{"compound": "Co2PdNi3 (0 1 0)", "space_group": "C2/m", "system": "11.4 Å slab", "method": "r2SCAN", "mean NN distance [Å]": 2.459, "extent of the slab's atomic coordinates along the surface normal [Å]": 10.05, "closest atom–atom distance [Å]": 2.423}
{"compound": "Sr2PtIn6 (10-10)", "space_group": "P-3m1", "system": "22.8 Å slab", "method": "r2SCAN", "mean NN distance [Å]": 2.928, "extent of the slab's atomic coordinates along the surface normal [Å]": 20.78, "closest atom–atom distance [Å]": 2.752}